Relaxed structures from a DFT study of an O vacancy near the interface of amorphous ZrO2 on amorphous SiO2

They can include metastable forms and reference structures, such as a clean host or a free molecule. Learned potentials proposed many of the starting structures, and made any amorphous part.

A periodic cell (O149Si35Zr40, charge +1, net moment 1 μB), relaxed in HSE06:
224
Lattice="11 0 0 0 11 0 0 0 24.5741" pbc="T T T"
O 7.031 3.662 0.107
Zr 8.034 7.4 0.135
Si 8.034 2.383 0.216
Zr 3.259 10.757 0.294
O 0.828 8.692 0.518
O 1.216 3.319 0.565
Zr 4.336 7.597 0.916
O 7.135 1.248 1.017
O 9.32 2.825 1.132
Zr 10.609 4.645 1.187
O 6.228 8.075 1.254
Zr 10.787 10.303 1.254
O 1.513 0.385 1.359
O 9.023 8.789 1.411
Zr 7.272 10.108 1.543
O 8.723 5.939 1.559
O 3.979 0.896 1.927
O 3.39 9.31 1.92
O 9.18 0.177 2.142
Zr 2.332 2.208 2.06
O 0.674 5.849 2.334
O 3.47 6.722 2.515
O 4.114 3.4 2.597
Zr 5.637 1.964 2.789
O 7.324 3.097 3.038
O 0.222 9.107 2.966
O 5.826 10.803 2.977
Zr 9.089 1.935 3.187
O 9.772 4.173 3.272
Zr 7.907 5.075 3.252
Zr 1.659 7.643 3.272
O 7.552 9.156 3.349
O 1.311 3.323 3.416
Zr 9.364 8.316 3.455
Zr 3.675 10.479 3.569
O 5.99 5.569 3.738
Zr 4.041 5.148 3.783
O 2.401 1.004 3.893
O 8.1 0.635 4.444
Zr 0.368 4.993 4.38
O 8.368 6.7 4.426
O 10.937 7.121 4.451
O 2.731 8.771 4.534
O 2.21 5.962 4.625
O 5.266 1.695 4.677
Zr 6.659 10.086 4.923
Zr 1.139 1.997 5.138
O 10.001 2.311 5.18
O 9.299 9.115 5.349
O 4.666 10.176 5.269
O 3.868 3.88 5.389
O 7.632 4.439 5.546
O 6.146 8.168 5.548
O 0.289 0.164 5.741
O 4.478 6.283 5.681
Zr 6.553 6.22 5.846
O 1.278 3.909 5.869
Zr 9.207 0.34 6.139
O 10.179 5.308 6.08
Zr 4.123 8.38 6.247
Zr 9.838 7.311 6.285
Zr 4.458 2.22 6.473
O 2.442 1.632 6.723
Zr 9.073 3.63 6.659
Zr 2.764 5.156 6.689
O 7.303 10.644 6.764
O 8.406 1.825 7.231
O 8.085 6.807 7.174
O 0.471 8.043 7.21
Zr 0.86 10.082 7.292
O 2.803 9.704 7.433
O 4.9 0.553 7.636
O 3.16 7.015 7.559
O 5.947 2.871 7.696
O 9.84 10.346 7.841
O 3.453 3.67 8.02
O 5.092 8.731 7.995
O 0.06 3.031 8.108
O 1.266 5.499 8.124
O 5.864 5.765 8.168
Zr 6.787 0.959 8.334
O 8.834 4.251 8.56
Zr 1.847 2.227 8.668
O 0.962 0.413 8.795
Zr 1.671 7.399 8.912
Zr 7.823 6.04 9.082
Zr 4.026 10.337 9.077
Zr 5.138 3.99 9.37
Zr 10.848 4.613 9.356
O 9.822 6.481 9.395
Zr 4.91 7.356 9.45
O 3.383 1.28 9.644
O 8.439 1.103 9.745
O 0.425 8.913 9.709
O 6.085 10.434 9.71
O 3.195 8.485 9.763
Zr 10.125 10.774 9.837
O 6.939 7.595 9.925
O 3.821 5.765 10.045
O 5.993 2.203 10.166
O 6.903 4.616 10.296
O 1.403 3.522 10.413
O 1.102 6.25 10.617
Zr 7.99 2.88 10.712
O 9.075 9.261 10.785
O 9.849 3.701 11.005
O 4.013 3.629 11.147
Zr 10.428 7.654 11.059
Zr 7.06 9.353 11.134
O 10.866 0.931 11.2
O 5.119 8.318 11.429
O 3.889 10.565 11.419
Zr 4.205 1.653 11.565
Zr 2.62 5.06 11.605
Zr 0.256 2.613 12.065
O 8.972 6.633 12.053
O 7.366 10.882 12.294
Si 4.193 9.288 12.361
O 2.38 1.893 12.514
O 7.915 2.403 12.58
O 0.393 7.839 12.733
O 5.483 1.568 13.037
O 7.276 8.199 13.141
Si 7.042 1.173 13.199
O 1.015 4.339 13.157
O 3.498 5.892 13.168
O 2.957 8.681 13.201
Si 8.408 7.048 13.485
O 5.241 9.733 13.551
O 0.316 1.862 13.919
Si 1.855 1.418 14.007
O 2.017 10.851 14.154
O 7.723 5.863 14.332
Si 0.082 7.603 14.292
Si 6.181 8.661 14.304
O 9.479 7.798 14.446
O 9.648 4.17 14.464
Si 4.332 6.043 14.543
Si 0.244 4.573 14.612
O 5.367 7.308 14.566
Si 2.334 9.349 14.557
O 7.467 0.89 14.725
O 5.068 4.614 14.773
O 0.444 6.149 14.851
O 2.775 2.163 15.079
O 0.984 8.663 15.093
Si 8.4 4.773 15.33
O 7.058 9.37 15.459
O 3.398 9.314 15.77
O 7.217 3.813 15.915
O 3.492 6.307 15.92
Si 7.652 10.841 15.917
O 0.698 3.878 15.995
Si 5.601 3.916 16.14
O 4.928 2.47 16.447
O 9.182 10.911 16.463
Si 3.383 2.01 16.567
O 9.095 5.48 16.601
O 0.281 1.448 17.036
O 3.099 0.524 17.098
O 6.769 0.275 17.187
Si 0.882 2.955 17.302
Si 3.35 9.953 17.254
O 5.082 4.838 17.386
Si 4.227 6.226 17.371
O 2.483 2.927 17.554
O 5.351 7.364 17.618
Si 9.996 0.665 17.651
O 4.738 9.844 18.001
Si 8.926 5.726 18.178
O 2.344 9.095 18.183
Si 6.164 10.4 18.378
O 9.146 1.804 18.463
O 3.13 6.516 18.524
O 7.633 6.577 18.468
O 0.152 3.476 18.658
O 10.201 6.538 18.721
O 7.029 9.075 18.724
Si 6.451 7.562 18.785
O 10.383 10.58 18.79
O 8.706 4.336 18.958
Si 2.598 7.886 19.242
Si 9.687 3.11 19.266
O 6.037 0.325 19.672
O 1.226 7.552 19.955
Si 10.678 7.221 20.091
O 5.896 7.188 20.263
Si 9.918 10.209 20.296
O 3.614 8.384 20.421
O 9.904 8.605 20.436
O 8.455 10.778 20.66
Si 7.049 0.525 20.888
O 9.681 2.899 20.891
O 7.227 2.107 21.059
O 10.447 6.178 21.321
Si 4.717 7.58 21.294
O 10.96 10.907 21.335
Si 8.383 2.876 21.866
O 3.968 6.282 21.909
O 6.332 10.962 22.209
O 7.825 4.338 22.261
O 5.396 8.499 22.473
Si 0.445 0.337 22.799
O 1.023 1.867 22.818
O 1.038 7.508 22.797
O 5.212 4.226 22.903
Si 10.654 6.603 22.868
O 2.613 4.113 22.981
Si 3.889 5.15 23.075
Si 6.094 9.762 23.22
O 1.733 10.289 23.168
O 8.589 2.08 23.287
Si 6.694 4.615 23.394
O 9.43 7.505 23.364
Si 1.977 2.823 23.731
Si 1.618 8.67 23.71
O 6.779 6.14 23.848
O 10.748 5.387 23.944
O 10.423 0.014 23.981
O 7.454 9.388 24.033
O 3.194 8.623 24.071
O 3.085 1.835 24.4
O 3.923 5.928 24.489
O 5.191 10.333 24.46

A periodic cell (O149Si35Zr40), relaxed in HSE06:
224
Lattice="11 0 0 0 11 0 0 0 24.5741" pbc="T T T"
O 7.02 3.682 0.092
Zr 8.053 7.38 0.149
Si 8.004 2.389 0.211
Zr 3.296 10.787 0.256
O 0.805 8.702 0.537
O 1.228 3.281 0.558
Zr 4.338 7.613 0.924
O 7.079 1.26 0.976
O 9.296 2.829 1.116
Zr 10.639 4.627 1.203
O 1.588 0.296 1.305
O 6.246 8.044 1.251
Zr 10.793 10.353 1.308
O 9.021 8.773 1.42
O 8.733 5.9 1.544
Zr 7.259 10.107 1.521
O 3.963 0.915 1.915
O 3.406 9.287 1.93
O 9.104 0.179 2.09
Zr 2.195 2.125 2.115
O 0.675 5.878 2.336
O 3.47 6.717 2.513
O 4.168 3.417 2.604
Zr 5.633 1.989 2.765
O 7.362 3.068 3.026
O 0.213 9.127 2.988
O 5.829 10.814 2.965
Zr 9.175 1.917 3.158
Zr 7.918 5.032 3.235
O 9.82 4.165 3.261
Zr 1.67 7.668 3.269
O 7.546 9.164 3.342
O 1.479 3.464 3.477
Zr 9.356 8.314 3.452
Zr 3.703 10.484 3.549
O 5.994 5.55 3.712
Zr 4.024 5.119 3.757
O 2.467 1.004 3.943
O 8.153 0.634 4.427
Zr 0.396 5.026 4.396
O 8.358 6.693 4.4
O 10.937 7.143 4.465
O 2.738 8.782 4.544
O 5.315 1.701 4.682
O 2.222 6.003 4.65
Zr 6.674 10.118 4.905
Zr 1.123 2.032 5.079
O 10.003 2.344 5.18
O 4.682 10.184 5.264
O 3.886 3.895 5.407
O 9.284 9.114 5.354
O 7.641 4.437 5.518
O 6.167 8.194 5.535
O 0.287 0.184 5.722
O 4.505 6.301 5.678
Zr 6.566 6.244 5.77
O 1.279 3.93 5.907
Zr 9.22 0.361 6.134
O 10.181 5.33 6.092
Zr 4.141 8.387 6.233
Zr 9.841 7.332 6.293
Zr 4.462 2.211 6.445
Zr 9.072 3.649 6.638
O 2.448 1.628 6.715
Zr 2.776 5.166 6.686
O 7.315 10.664 6.758
O 8.418 1.842 7.232
O 8.075 6.795 7.158
O 0.475 8.068 7.221
Zr 0.886 10.112 7.255
O 2.82 9.707 7.427
O 4.908 0.553 7.635
O 3.172 7.025 7.563
O 5.946 2.869 7.696
O 9.865 10.348 7.832
O 3.454 3.678 8.031
O 5.104 8.734 7.995
O 0.068 3.029 8.136
O 1.269 5.516 8.133
O 5.844 5.756 8.212
Zr 6.796 0.967 8.322
Zr 1.864 2.234 8.63
O 8.843 4.258 8.553
O 0.985 0.405 8.788
Zr 1.676 7.415 8.908
Zr 7.813 6.03 9.067
Zr 4.03 10.345 9.065
Zr 5.141 3.989 9.363
Zr 10.854 4.622 9.354
O 9.811 6.487 9.401
Zr 4.912 7.359 9.442
O 3.388 1.288 9.645
O 8.443 1.093 9.743
O 0.425 8.913 9.742
O 6.092 10.436 9.708
O 3.198 8.498 9.764
Zr 10.149 10.759 9.824
O 6.942 7.591 9.927
O 3.805 5.781 10.058
O 5.997 2.2 10.171
O 6.918 4.602 10.299
O 1.414 3.539 10.425
O 1.095 6.258 10.619
Zr 7.999 2.87 10.709
O 9.076 9.262 10.785
O 9.853 3.701 11.007
Zr 10.424 7.646 11.061
Zr 7.064 9.355 11.118
O 10.869 0.93 11.192
O 4.021 3.638 11.152
O 5.124 8.324 11.434
O 3.895 10.574 11.423
Zr 4.215 1.661 11.553
Zr 2.619 5.067 11.59
Zr 0.269 2.615 12.045
O 8.965 6.631 12.07
O 7.353 10.868 12.311
Si 4.193 9.294 12.358
O 2.387 1.892 12.514
O 7.918 2.389 12.58
O 0.388 7.818 12.744
O 5.482 1.572 13.045
Si 7.038 1.169 13.202
O 0.998 4.338 13.168
O 3.486 5.891 13.177
O 7.268 8.201 13.153
O 2.946 8.687 13.188
Si 8.399 7.052 13.496
O 5.222 9.733 13.568
O 0.314 1.863 13.909
Si 1.85 1.419 13.999
O 2.002 10.851 14.161
O 7.713 5.869 14.35
Si 0.074 7.59 14.3
Si 6.169 8.662 14.308
O 9.63 4.165 14.482
Si 4.321 6.043 14.546
O 9.472 7.798 14.46
Si 2.324 9.346 14.545
Si 0.229 4.562 14.617
O 5.357 7.307 14.577
O 7.459 0.891 14.735
O 5.06 4.615 14.784
O 0.426 6.139 14.874
O 2.767 2.161 15.08
O 0.98 8.653 15.093
Si 8.389 4.778 15.344
O 7.042 9.371 15.47
O 3.387 9.309 15.76
O 7.207 3.818 15.933
O 3.483 6.304 15.928
Si 7.644 10.839 15.924
O 0.681 3.861 16.001
Si 5.59 3.915 16.149
O 4.92 2.467 16.451
O 9.177 10.898 16.466
Si 3.374 2.006 16.565
O 9.087 5.487 16.613
O 0.276 1.429 17.049
O 3.095 0.519 17.097
O 6.777 0.276 17.206
Si 3.346 9.947 17.242
Si 0.87 2.939 17.306
O 5.062 4.829 17.399
Si 4.215 6.222 17.378
O 2.472 2.918 17.557
O 5.348 7.35 17.625
Si 9.984 0.65 17.66
O 4.741 9.833 17.972
Si 8.924 5.723 18.192
O 2.342 9.097 18.178
Si 6.156 10.391 18.383
O 9.132 1.796 18.457
O 3.117 6.518 18.528
O 7.633 6.574 18.487
O 0.141 3.461 18.663
O 10.201 6.525 18.741
O 7.018 9.065 18.73
Si 6.443 7.552 18.796
O 10.36 10.57 18.807
O 8.696 4.326 18.956
Si 2.592 7.893 19.244
Si 9.673 3.098 19.268
O 6.002 0.299 19.686
O 1.218 7.574 19.956
Si 10.676 7.216 20.11
O 5.884 7.176 20.27
Si 9.893 10.198 20.315
O 3.617 8.391 20.413
O 9.885 8.592 20.446
O 8.419 10.755 20.66
Si 7.019 0.509 20.901
O 9.658 2.883 20.887
O 7.205 2.091 21.048
O 10.475 6.168 21.336
Si 4.704 7.577 21.299
O 10.917 10.904 21.357
Si 8.357 2.866 21.861
O 3.941 6.284 21.9
O 7.801 4.332 22.234
O 6.306 10.953 22.228
O 5.388 8.495 22.472
Si 0.428 0.341 22.817
O 0.993 1.877 22.8
O 1.051 7.51 22.818
O 5.199 4.242 22.89
Si 10.679 6.592 22.889
O 2.602 4.116 22.982
Si 3.872 5.158 23.078
Si 6.114 9.733 23.233
O 1.713 10.287 23.155
O 8.558 2.076 23.278
Si 6.684 4.63 23.378
O 9.441 7.48 23.368
Si 1.982 2.803 23.714
Si 1.604 8.686 23.74
O 6.784 6.156 23.814
O 10.423 0.039 24.015
O 10.779 5.369 23.952
O 7.488 9.359 24.005
O 3.19 8.646 24.073
O 3.106 1.78 24.276
O 3.914 5.947 24.48
O 5.253 10.272 24.516

A periodic cell (O299Si70Zr80, charge +2), relaxed in HSE06:
449
Lattice="11 11 0 -11 11 0 0 0 24.5741" pbc="T T T"
O 6.998 14.141 0.022
O -3.793 14.835 0.126
Zr -2.978 7.418 0.2
Zr 3.337 10.788 0.213
Si 8.3 13.178 0.162
Si -2.914 13.46 0.228
Zr -2.893 18.477 0.156
Zr -7.627 10.746 0.281
O 1.396 3.3 0.484
O 1.458 14.203 0.545
O 0.841 8.759 0.627
O 1.017 19.756 0.598
Zr 4.281 7.559 0.908
Zr -6.66 7.563 0.958
O -3.923 12.379 0.953
O -1.554 2.918 1.068
O 7.828 11.916 1.101
O -1.591 13.847 1.123
Zr -0.143 4.506 1.165
O -4.787 8.078 1.152
O 6.179 8.054 1.175
Zr -0.062 15.454 1.241
O -1.938 8.892 1.32
O 1.684 11.312 1.275
O -9.322 11.394 1.302
Zr -0.135 21.34 1.316
O 8.975 9.187 1.415
Zr -3.71 10.191 1.448
Zr -0.195 10.439 1.42
Zr 7.003 9.999 1.49
O -7.451 9.345 1.918
O 3.522 9.305 1.898
O -6.911 11.922 1.922
O 3.993 11.962 1.909
O -2.311 6.394 1.955
O -1.988 11.233 2.021
Zr -8.554 13.192 2.028
O -2.368 17.489 1.954
Zr 2.237 13.083 2.215
O 0.738 5.807 2.337
O 0.743 16.865 2.328
O 3.421 6.707 2.511
O -6.872 14.427 2.605
O 3.429 17.733 2.561
O -0.588 0.769 2.651
O 4.082 14.408 2.685
Zr -5.279 12.997 2.803
Zr 5.567 13.041 2.948
O 7.279 14.107 2.911
O 0.125 20.012 2.934
O 0.128 9.094 3.016
O -5.072 10.856 2.992
O 5.797 10.86 3.004
O 0.174 12.398 2.957
O -3.592 14.104 3.061
Zr -1.879 2.064 3.187
O -1.291 4.205 3.228
O -3.49 9.067 3.221
Zr -1.749 12.935 3.173
O -1.181 15.233 3.205
O 1.129 3.187 3.27
Zr -3.17 5.12 3.331
Zr 1.579 7.631 3.279
Zr -1.739 8.136 3.271
O 7.408 9.034 3.268
Zr 1.609 18.652 3.312
Zr -1.757 19.188 3.319
O 1.425 14.497 3.427
Zr -3.091 16.101 3.377
Zr 3.687 10.436 3.544
Zr -7.222 10.502 3.561
Zr 4.04 5.173 3.793
O -5.089 5.533 3.767
Zr 3.949 16.144 3.82
O -5.016 16.567 3.75
O -8.538 12.024 3.869
O 2.552 12.03 4.032
O 8.113 11.613 4.281
Zr 0.328 4.951 4.374
O -0.141 7.057 4.39
O -2.815 11.611 4.409
Zr 0.347 16.018 4.438
O -0.149 18.104 4.428
O -8.273 8.832 4.514
O 2.705 8.762 4.501
O 2.16 5.944 4.635
O -2.731 6.673 4.567
O -2.697 17.702 4.601
O -5.747 12.72 4.675
O 2.149 17.021 4.713
O 5.328 12.767 4.815
Zr -4.222 9.981 4.876
Zr 6.676 10.019 4.884
Zr 1.156 1.94 5.095
O -0.996 2.325 5.135
Zr 1.102 12.99 5.118
O -6.23 10.133 5.236
O 4.685 10.14 5.237
O -1.006 13.38 5.224
O -1.861 9.063 5.291
O -1.839 20.12 5.256
O 3.848 3.886 5.382
O 3.819 14.889 5.447
O -3.397 4.387 5.532
O -4.849 8.11 5.58
O 6.126 8.142 5.591
O -3.373 15.438 5.568
O 4.443 6.284 5.679
O -10.719 11.144 5.677
O 0.26 11.168 5.743
O 4.43 17.288 5.708
O 1.278 3.849 5.793
Zr -4.492 6.174 5.925
O 1.237 14.89 5.897
Zr -4.471 17.208 5.941
Zr 9.191 11.315 6.027
O -0.844 5.278 6.052
Zr -1.816 11.356 6.138
O -0.852 16.337 6.128
Zr -1.258 7.334 6.215
Zr -6.877 8.384 6.234
Zr 4.101 8.379 6.248
Zr -1.252 18.362 6.248
Zr -6.551 13.219 6.456
Zr 4.391 13.231 6.544
Zr -1.937 3.619 6.673
Zr 2.733 5.152 6.673
O 7.287 10.649 6.699
O -3.707 10.651 6.742
O -8.58 12.614 6.691
Zr -1.92 14.64 6.711
Zr 2.73 16.163 6.733
O 2.369 12.638 6.759
O -2.927 6.757 7.22
O 0.416 8.036 7.159
O -2.617 12.834 7.236
O 8.397 12.793 7.153
O -2.935 17.824 7.247
O 0.435 19.053 7.17
Zr 0.851 21.079 7.243
Zr 0.824 10.066 7.284
O -8.209 9.7 7.416
O 2.773 9.692 7.427
O 3.127 7.003 7.549
O -6.13 11.548 7.625
O 4.871 11.526 7.628
O 3.149 18.019 7.595
O -5.076 13.867 7.692
O 5.922 13.851 7.741
O -1.192 10.323 7.829
O 9.82 10.338 7.76
O 3.418 3.658 8.004
O -5.928 8.727 7.994
O 5.06 8.714 8.001
O 0.038 3.032 8.08
O 1.227 5.485 8.097
O 0.012 14.047 8.145
O 3.417 14.663 8.062
O -5.16 5.743 8.174
O 1.233 16.509 8.151
O -5.15 16.756 8.157
Zr -4.238 11.94 8.312
Zr 6.774 11.935 8.285
Zr 1.826 2.217 8.648
O -2.2 4.218 8.572
O -2.204 15.236 8.621
O -10.073 11.408 8.748
Zr 1.792 13.21 8.694
O 0.916 11.396 8.798
Zr 1.625 7.389 8.875
Zr 1.63 18.416 8.899
Zr -3.193 6.024 9.12
Zr -6.996 10.33 9.07
Zr 3.997 10.326 9.079
Zr -3.196 17.04 9.133
Zr -0.175 4.594 9.358
O -1.203 6.445 9.436
Zr -6.128 7.348 9.445
Zr -5.892 14.977 9.367
Zr 5.108 14.977 9.411
Zr -0.176 15.623 9.404
Zr 4.871 7.347 9.463
O -1.208 17.473 9.456
O -7.652 12.266 9.638
O 3.35 12.266 9.646
O 0.393 8.895 9.681
O -4.94 10.428 9.701
O 6.065 10.425 9.691
O -2.589 12.091 9.731
O 8.405 12.092 9.692
O 0.385 19.923 9.69
O -7.838 8.489 9.765
O 3.156 8.468 9.756
Zr -0.913 10.764 9.825
Zr 10.092 10.76 9.774
O -4.097 7.583 9.925
O 6.896 7.586 9.949
O 3.808 5.738 10.033
O 3.817 16.749 10.07
O -5.036 13.193 10.162
O 5.956 13.188 10.205
O -4.12 4.598 10.319
O -4.146 15.611 10.315
O 1.383 3.499 10.389
O 1.375 14.526 10.438
O 1.092 6.241 10.602
O 1.089 17.274 10.634
Zr -3.025 13.881 10.686
Zr 7.962 13.857 10.699
O -1.948 9.241 10.776
O 9.042 9.261 10.755
O -1.167 3.665 10.996
O -1.173 14.701 11.036
Zr -0.578 7.649 11.063
Zr -3.964 9.341 11.125
Zr 7.034 9.356 11.126
O -7.017 14.612 11.143
Zr -0.584 18.675 11.082
O -0.17 0.903 11.153
O -0.165 11.93 11.184
O 3.977 14.616 11.175
O -5.906 8.312 11.429
O 5.088 8.314 11.434
O -7.128 10.559 11.426
O 3.866 10.555 11.423
Zr 2.595 5.043 11.599
Zr -6.793 12.639 11.557
Zr 4.191 12.641 11.573
Zr 2.593 16.06 11.619
Zr 0.246 2.57 12.039
O -2.019 6.625 12.077
Zr 0.23 13.594 12.083
O -2.018 17.643 12.097
O -3.647 10.875 12.272
O 7.339 10.892 12.274
Si -6.82 9.285 12.369
Si 4.175 9.286 12.372
O -8.631 12.87 12.5
O 2.354 12.867 12.52
O -3.089 13.394 12.554
O 7.893 13.401 12.572
O 0.393 7.876 12.729
O 0.382 18.891 12.752
O -5.517 12.562 13.036
O 0.995 4.323 13.111
O -3.732 8.192 13.135
O 7.272 8.209 13.146
O 5.461 12.562 13.058
O 3.478 5.876 13.159
O -8.041 8.674 13.229
O 2.953 8.678 13.231
Si -3.955 12.166 13.181
Si 7.023 12.173 13.195
O 0.993 15.333 13.16
O 3.474 16.892 13.178
Si -2.588 7.06 13.501
O -5.761 9.734 13.549
Si -2.591 18.074 13.521
O 5.232 9.739 13.55
O 0.308 1.838 13.898
O 0.299 12.844 13.934
Si -9.149 12.406 13.997
Si 1.842 12.409 14.02
O -8.983 10.843 14.17
O 2.01 10.845 14.198
Si 0.086 7.613 14.285
Si -4.824 8.657 14.299
Si 6.167 8.661 14.301
Si 0.077 18.627 14.309
O -1.37 4.164 14.431
O -3.271 5.89 14.37
O -3.271 16.905 14.395
Si 4.318 6.04 14.53
O 5.35 7.307 14.541
O -1.515 7.824 14.45
O -1.372 15.181 14.484
Si 4.316 17.049 14.546
O -1.523 18.84 14.474
Si 0.226 4.566 14.564
O -5.647 7.311 14.565
Si -8.659 9.345 14.585
Si 2.344 9.343 14.593
Si 0.226 15.581 14.612
O -3.492 11.874 14.696
O 7.479 11.877 14.71
O 0.432 6.14 14.802
O -5.938 15.617 14.773
O 5.064 15.627 14.775
O 0.424 17.159 14.839
O 0.999 8.638 15.119
O -8.227 13.158 15.065
O 2.766 13.171 15.079
O 0.993 19.659 15.128
Si -2.592 4.771 15.332
O -3.935 9.358 15.448
Si -2.599 15.793 15.372
O 7.039 9.363 15.464
O -7.599 9.316 15.804
O 3.416 9.319 15.803
O -3.785 3.825 15.922
O 0.698 3.859 15.931
O 3.484 6.318 15.908
Si -3.342 10.832 15.899
Si 7.627 10.838 15.915
O -3.791 14.834 15.941
O 3.472 17.311 15.922
O 0.692 14.878 15.985
Si -5.41 14.929 16.149
Si 5.6 14.938 16.146
O -1.828 10.884 16.492
O 9.142 10.9 16.5
O -6.09 13.486 16.456
O 4.917 13.499 16.456
O -1.848 5.435 16.602
Si -7.634 13.014 16.561
Si 3.376 13.028 16.567
O -1.878 16.47 16.651
O 0.251 1.45 17.029
O 0.271 12.442 17.041
O -4.272 11.287 17.125
O 6.699 11.292 17.144
O -7.927 11.531 17.101
O 3.107 11.54 17.1
Si 0.857 2.961 17.257
Si -7.663 9.963 17.286
Si 3.347 9.972 17.282
Si 0.866 13.954 17.292
Si 4.227 6.253 17.356
O -5.928 15.86 17.388
O 5.089 15.871 17.388
Si 4.211 17.245 17.371
O 2.453 2.935 17.534
O -5.691 7.411 17.608
O 5.361 7.388 17.588
O 2.465 13.935 17.555
Si -1.008 11.652 17.668
Si 9.977 11.664 17.666
O -6.286 9.887 18.055
O 4.705 9.871 18.091
Si -2.084 5.732 18.163
O -8.658 9.095 18.223
O 2.313 9.118 18.186
Si -2.071 16.721 18.228
O -3.378 6.615 18.333
Si -4.841 10.441 18.354
Si 6.153 10.438 18.379
O 3.131 6.548 18.507
O -1.874 12.798 18.452
O 9.129 12.812 18.469
O 3.117 17.514 18.533
O -3.348 17.614 18.467
O 0.109 3.529 18.581
O 0.122 14.488 18.634
Si -4.545 7.594 18.733
O -3.975 9.111 18.689
O 7.035 9.114 18.69
O -0.831 6.536 18.76
Si 6.461 7.599 18.755
O -0.603 10.593 18.829
O 10.383 10.585 18.809
O -0.795 17.487 18.835
O -2.343 4.355 18.962
O -2.33 15.325 18.989
Si -1.328 3.142 19.231
Si 2.576 7.902 19.234
Si -1.329 14.1 19.257
Si 2.609 18.88 19.274
O -4.923 11.409 19.616
O 6.099 11.392 19.657
O 1.216 7.547 19.956
O 1.248 18.548 20.019
Si -0.328 7.213 20.123
O -5.048 7.192 20.223
O 5.899 7.244 20.234
Si -0.297 18.203 20.181
Si -1.084 10.207 20.33
Si 9.942 10.199 20.319
O -7.347 8.356 20.44
O 3.587 8.396 20.414
O -1.098 8.599 20.467
O -1.076 19.595 20.482
O -2.554 10.776 20.653
O 8.479 10.762 20.685
O -1.246 2.94 20.849
Si -3.948 11.543 20.868
Si 7.092 11.546 20.894
O -1.289 13.862 20.874
O -3.758 13.115 21.098
O 7.312 13.114 21.117
Si -6.217 7.55 21.277
Si 4.707 7.598 21.259
O -0.51 6.159 21.352
O -0.087 10.896 21.411
O -0.492 17.194 21.449
O -0.013 21.89 21.355
Si -2.485 2.854 21.884
O 4.01 6.269 21.864
Si -2.571 13.876 21.866
O 4.069 17.231 21.883
O -4.711 10.919 22.133
O 6.335 10.966 22.19
O -3.074 15.369 22.217
O -3.056 4.27 22.41
O 5.342 8.528 22.45
O -5.52 8.433 22.477
O 1.145 1.817 22.785
Si -10.474 11.301 22.806
O 1.028 12.874 22.81
O 2.744 4.057 22.881
Si -0.355 6.582 22.906
O 0.991 7.532 22.892
Si 0.444 11.343 22.856
O 2.709 15.08 22.943
O -5.652 15.284 22.897
O 1.206 18.405 22.93
Si 3.977 5.137 23.025
O 5.311 15.22 22.955
Si -0.197 17.543 22.999
O -9.194 10.238 23.132
Si 3.977 16.127 23.072
Si -4.853 9.74 23.186
Si 6.13 9.738 23.171
O 1.723 10.278 23.179
O 8.875 12.982 23.225
O -2.378 13.114 23.3
O -1.643 7.397 23.36
Si -4.169 15.696 23.363
Si 2.145 2.764 23.646
Si -4.212 4.391 23.555
Si 2.139 13.73 23.637
O -1.333 18.497 23.593
Si 1.58 8.704 23.796
O -4.051 17.235 23.765
Si 1.736 19.659 23.754
O 7.49 9.299 23.92
O -0.21 5.369 23.998
O -3.48 9.385 23.967
O 10.536 11.015 24.025
O 3.277 12.666 24.045
O -0.151 16.283 24.041
O -7.676 8.639 24.068
O 3.184 8.625 24.078
O -0.519 11.075 24.099
O -4.017 5.776 24.317
O -7.744 12.808 24.327
O 3.947 5.895 24.448
O 5.348 10.338 24.503
O -5.678 10.373 24.453
O 3.954 16.919 24.475
